Computed values

compound	system	theory	remark	oxygen K-edge XAS onset (0.25 Mb cross-section threshold) [eV]	O K-edge absorption centroid position in the 528–548 eV window [eV]	photon energy of the 1st of 2 absorption maxima at the oxygen K edge [eV]	E_peak (O K-edge XAS, 2nd of 2 peaks) [eV]
amorphous InGaZnO4 (cooled at 3 K/ps)	O atom (neighbours Ga at 1.87 Å (which has 5 O), Ga at 1.89 Å (4 O), Zn at 2.00 Å (4 O), In at 2.24 Å (6 O)), defect-free, quenched sample 8, 1 eV broadening, energy scale calibrated to ZnO's measured peak	r2SCAN with a full core hole	such values missed their lab check; a learned potential made the glass	533.01	538.98	535.3	544.3